According to DFT-HSE06, Li at the Ga position in Mo2Ga2C [P6_3/mmc] (1 in 16) has a DOS within ~0.4 eV of E_F of 0.352 states/eV per atom.
At the rMS-RPBEl level, Sr4InAu3N4 [I4mm] shows a DOS within ~0.4 eV of E_F of 0.687 states/eV per atom.
According to DFT-HSE06, a neutral missing Ga atom in CaRh3Ga2 [P6/mmm] (36-atom cell) has a DOS within ~0.4 eV of E_F of 0.412 states/eV per atom.
According to AM05, MgRh2In [Cmcm] has a DOS within ~0.4 eV of E_F of 0.366 states/eV per atom.
At the SOGGA level, a substitutional Ga impurity in hcp cobalt [P6_3/mmc] (1 in 36) shows a DOS within ~0.4 eV of E_F of 1.000 states/eV per atom, a spin polarisation of the electronic states near the Fermi level of -53.69 % and a maximum local spin moment of 1.641 Bohr magnetons.
At the DFT-HSE06 level, a neutral missing C atom (site 5 of 7) in Hf3Ta4C7 [P1] (42-atom cell) shows a DOS within ~0.4 eV of E_F of 0.219 states/eV per atom.
At the DFT-r2SCAN level, copper aluminate [Fd-3m] shows a DOS within ~0.4 eV of E_F of 0.425 states/eV per atom, a spin polarisation of the electronic states near the Fermi level of -96.70 % and a maximum local spin moment of 0.668 Bohr magnetons.
At the DFT-HSE06 level, a neutral Zn vacancy (3-fold site) in MgScZn3 [P21/m] (40-atom cell) shows a DOS within ~0.4 eV of E_F of 0.407 states/eV per atom.